Relaxed structures from a DFT study of interstitial H in amorphous Ga-Zn oxide (Ga:Zn = 2:1)

They can include metastable forms and reference structures, such as a clean host or a free molecule. Learned potentials proposed many of the starting structures, and made any amorphous part.

A periodic cell (Ga48HO96Zn24, charge +1), relaxed in r2SCAN:
169
Lattice="12.835 0 0 0 12.835 0 0 0 12.835" pbc="T T T"
Ga 4.97 2.206 0.002
O 1.1 12.833 0.025
Ga 8.854 8.232 0.058
Ga 10.889 3.266 0.176
O 1.411 9.995 0.237
O 9.188 3.663 0.27
O 3.775 8.301 0.405
O 6.698 2.541 0.474
O 11.537 12.088 0.529
O 3.045 5.485 0.639
O 8.982 0.341 0.66
Ga 1.903 1.464 0.698
O 9.292 9.923 0.687
O 5.722 6.001 0.856
Ga 3.251 9.995 0.86
O 0.663 7.022 0.997
Ga 0.208 11.146 1.099
O 3.631 1.763 1.154
O 10.958 5.952 1.171
Ga 7.562 1.207 1.511
Ga 4.141 6.869 1.48
O 8.585 7.128 1.503
O 6.209 12.827 1.6
O 11.956 9.662 1.762
Zn 10.628 0.441 1.949
O 11.03 2.57 1.912
H 12.148 5.012 1.969
Zn 1.662 5.587 1.953
Ga 6.928 6.643 2.078
O 0.109 4.528 2.341
Ga 0.099 8.188 2.281
Ga 10.229 10.027 2.317
O 1.172 1.721 2.43
Ga 10.145 6.79 2.597
O 5.59 7.858 2.568
O 3.618 10.621 2.568
O 4.998 3.868 2.845
O 0.962 11.563 2.768
O 8.15 2.224 2.903
Zn 5.017 12.082 2.94
Zn 3.691 2.379 3.006
Ga 12.549 2.782 2.961
O 9.952 11.697 2.985
Zn 9.635 3.432 3.148
O 3.183 6.369 3.076
Zn 6.782 3.538 3.331
O 1.56 8.669 3.272
O 9.582 8.652 3.371
O 7.349 5.49 3.454
O 11.816 7.316 3.455
Ga 0.659 0.311 3.612
O 11.742 0.88 3.718
Ga 2.132 10.365 3.662
O 10.249 5.28 3.766
O 4.442 0.845 3.874
Ga 4.095 4.971 3.966
Ga 5.664 9.019 3.972
O 6.117 10.804 4.004
O 2.72 3.714 4.13
Zn 2.075 7.304 4.523
Ga 11.951 5.871 4.588
O 12.542 3.246 4.768
Ga 10.034 11.936 4.796
O 0.897 5.738 4.937
O 7.074 8.069 4.894
Ga 8.728 8.912 4.983
Ga 6.804 6.196 5.073
O 6.65 2.86 5.196
O 9.646 3.073 5.191
O 4.314 8.995 5.2
O 1.353 0.559 5.255
Ga 5.421 1.461 5.283
Ga 1.333 3.941 5.271
O 5.009 5.88 5.3
O 8.616 10.752 5.319
O 2.117 10.61 5.434
Zn 11.257 1.892 5.545
Ga 6.907 11.388 5.574
Zn 9.633 4.913 5.708
O 11.491 11.29 5.662
O 9.513 0.595 5.781
Ga 8.191 2.023 5.828
O 6.823 0.374 5.912
Ga 3.91 10.51 6.236
Ga 2.884 0.698 6.262
O 11.222 5.856 6.311
O 4.245 12.32 6.265
O 4.059 2.149 6.36
O 7.952 5.579 6.355
O 2.473 7.293 6.404
Zn 4.398 7.463 6.412
O 9.582 8.446 6.496
Zn 0.153 12.323 6.502
O 12.571 8.559 6.699
Zn 11.047 9.76 6.759
Zn 1.444 9.321 6.92
O 1.811 3.997 7.042
O 5.969 10.615 7.021
O 11.891 0.999 7.214
Ga 1.968 5.817 7.407
Ga 11.954 7.059 7.513
Zn 9.983 0.056 7.599
O 8.076 2.869 7.652
O 3.049 10.081 7.824
Zn 5.665 12.463 7.816
O 1.957 0.527 7.876
Zn 4.743 3.02 7.947
Ga 7.496 4.66 7.933
Zn 9.004 7.342 7.877
O 5.564 7.488 7.922
O 0.498 11.061 8.007
Zn 1.866 2.505 8.428
O 5.71 4.618 8.353
Zn 6.007 9.281 8.425
O 10.448 11.021 8.43
O 0.51 6.309 8.459
O 8.021 12.574 8.488
Ga 2.289 11.629 8.639
O 5.909 1.429 8.701
O 10.763 7.678 8.787
O 3.052 6.062 8.867
Ga 11.874 1.429 9.015
Ga 7.796 1.56 8.986
O 8.326 5.974 8.953
Ga 4.873 6.153 8.995
O 10.056 1.37 9.14
O 4.143 12.249 9.252
O 3.487 2.571 9.427
Ga 12.084 11.092 9.354
Ga 8.823 11.195 9.434
O 0.214 2.73 9.496
O 7.779 9.69 9.472
Ga 4.473 1.125 9.916
Ga 1.459 6.58 10.075
O 12.322 12.754 10.158
O 5.14 9.426 10.31
O 1.99 11.05 10.393
Ga 11.297 8.043 10.466
O 12.252 9.692 10.591
O 2.19 8.163 10.669
Zn 3.945 10.968 10.704
O 8.02 1.941 10.779
O 4.943 6.462 10.808
Zn 8.313 6.482 10.793
O 1.67 4.926 10.873
O 9.578 11.83 11.017
Zn 9.707 0.994 11.059
Ga 0.418 3.553 11.093
O 12.625 6.961 11.101
Ga 6.807 9.538 11.081
Ga 1.222 9.614 11.223
Zn 4.034 8.083 11.314
O 7.313 4.889 11.363
O 5.007 0.849 11.622
O 9.93 7.516 11.576
O 11.355 1.815 11.883
O 4.608 3.783 11.902
O 7.345 7.981 11.871
Ga 12.329 0.245 11.992
Ga 7.851 3.272 12.014
Ga 5.681 5.321 12.007
Ga 2.866 4.314 12.125
O 7.116 11.041 12.079
O 12.068 4.411 12.182
O 1.661 2.851 12.335
O 4.13 11.075 12.576
Ga 12.2 6.235 12.736
Ga 8.808 11.521 12.667
Zn 5.659 12.161 12.735

A periodic cell (Ga48HO96Zn24, charge +1), relaxed in HSE06:
169
Lattice="12.835 0 0 0 12.835 0 0 0 12.835" pbc="T T T"
O 1.106 0.009 0.016
Ga 8.85 8.242 0.054
Ga 10.895 3.259 0.174
O 9.2 3.664 0.236
O 1.409 10.003 0.232
O 3.78 8.311 0.413
O 6.703 2.528 0.452
O 11.552 12.095 0.527
O 3.047 5.504 0.64
O 8.972 0.326 0.686
Ga 1.91 1.466 0.694
O 9.291 9.928 0.682
O 5.724 6.014 0.859
Ga 3.25 10.004 0.854
O 0.646 7.016 1.013
O 3.631 1.785 1.149
Ga 0.203 11.142 1.099
O 10.953 5.947 1.169
Ga 7.556 1.21 1.512
Ga 4.147 6.879 1.482
O 8.581 7.14 1.497
O 6.199 0.003 1.603
O 11.946 9.667 1.756
O 11.032 2.573 1.912
Zn 10.625 0.426 1.953
H 12.176 4.977 1.962
Zn 1.67 5.601 1.967
Ga 6.929 6.653 2.079
O 0.143 4.475 2.261
Ga 0.087 8.198 2.276
Ga 10.219 10.023 2.317
O 1.18 1.703 2.424
Ga 10.133 6.784 2.582
O 5.6 7.867 2.57
O 3.601 10.628 2.56
O 0.953 11.556 2.763
O 8.149 2.243 2.882
Ga 12.562 2.769 2.944
O 5.004 3.868 2.853
Zn 5.019 12.082 2.947
Zn 3.698 2.384 3.008
O 9.953 11.684 2.999
O 3.205 6.372 3.078
Zn 9.654 3.423 3.155
Zn 6.787 3.548 3.336
O 1.543 8.665 3.272
O 7.356 5.501 3.448
O 11.778 7.357 3.441
O 9.556 8.659 3.365
Ga 0.658 0.304 3.603
Ga 2.122 10.357 3.648
O 11.747 0.869 3.701
O 10.259 5.298 3.778
O 4.445 0.849 3.88
Ga 4.107 4.974 3.967
Ga 5.67 9.011 3.984
O 6.106 10.795 4.015
O 2.736 3.726 4.15
Zn 2.077 7.299 4.516
Ga 11.919 5.954 4.603
O 12.572 3.203 4.748
O 0.862 5.74 4.836
Ga 10.014 11.926 4.806
O 7.079 8.064 4.9
Ga 8.725 8.915 4.983
Ga 6.824 6.194 5.071
O 1.36 0.513 5.243
O 6.663 2.84 5.19
O 9.655 3.067 5.192
Ga 1.32 3.973 5.247
O 4.327 8.982 5.213
Ga 5.426 1.456 5.283
O 5.035 5.871 5.293
O 8.597 10.749 5.322
O 2.121 10.575 5.418
Zn 11.269 1.883 5.53
Ga 6.891 11.382 5.585
Zn 9.652 4.902 5.715
O 11.468 11.29 5.673
O 9.505 0.593 5.778
Ga 8.2 2.022 5.833
O 6.809 0.362 5.923
Ga 2.882 0.689 6.249
Ga 3.898 10.494 6.232
O 11.23 5.875 6.327
O 4.227 12.299 6.252
O 4.068 2.127 6.368
O 7.964 5.566 6.353
O 2.481 7.228 6.388
Zn 4.402 7.438 6.409
O 9.576 8.448 6.493
Zn 0.136 12.325 6.501
O 12.568 8.553 6.714
Zn 11.04 9.756 6.768
Zn 1.419 9.357 6.92
O 1.788 4.011 7.022
O 5.959 10.618 7.031
O 11.891 1.004 7.214
Ga 1.987 5.802 7.441
Ga 11.97 7.059 7.542
Zn 9.986 0.073 7.608
O 8.067 2.865 7.653
O 3.034 10.089 7.82
Zn 5.62 12.467 7.799
O 1.959 0.528 7.863
Ga 7.502 4.662 7.933
Zn 9.028 7.331 7.879
O 5.549 7.489 7.936
Zn 4.757 3.013 7.952
O 0.491 11.07 8.009
O 5.718 4.621 8.35
Zn 1.869 2.506 8.414
Zn 6 9.283 8.435
O 10.452 11.023 8.447
O 0.526 6.311 8.477
O 8.057 12.592 8.491
Ga 2.283 11.637 8.636
O 5.905 1.414 8.707
O 10.775 7.674 8.801
O 3.062 6.052 8.892
Ga 11.889 1.433 9.014
Ga 7.783 1.558 8.983
O 8.336 5.964 8.954
Ga 4.881 6.148 9.007
O 10.08 1.399 9.136
O 4.124 12.258 9.253
O 3.49 2.567 9.414
Ga 12.085 11.095 9.361
Ga 8.827 11.206 9.439
O 0.227 2.727 9.503
O 7.769 9.718 9.481
Ga 4.466 1.125 9.917
Ga 1.458 6.581 10.097
O 12.319 12.755 10.161
O 5.139 9.432 10.322
O 1.98 11.042 10.381
Ga 11.298 8.042 10.482
O 12.255 9.688 10.587
O 2.187 8.162 10.684
Zn 3.932 10.968 10.699
O 8.028 1.951 10.762
O 4.954 6.462 10.814
Zn 8.316 6.472 10.799
O 1.672 4.933 10.891
Zn 9.717 1.004 11.035
O 9.563 11.843 11.025
Ga 0.426 3.556 11.094
O 12.622 6.963 11.119
Ga 6.804 9.55 11.084
Ga 1.22 9.615 11.223
Zn 4.038 8.078 11.321
O 7.305 4.889 11.374
O 4.996 0.857 11.62
O 9.924 7.529 11.576
O 11.359 1.808 11.889
O 4.6 3.792 11.917
O 7.351 7.997 11.863
Ga 12.338 0.249 11.993
Ga 7.855 3.271 12.004
Ga 5.678 5.322 12.018
Ga 2.861 4.32 12.146
O 7.112 11.042 12.091
O 12.065 4.405 12.17
O 1.664 2.855 12.337
O 4.123 11.08 12.569
Ga 12.201 6.218 12.745
Ga 8.799 11.527 12.671
Zn 5.651 12.164 12.739
Ga 4.971 2.211 12.833
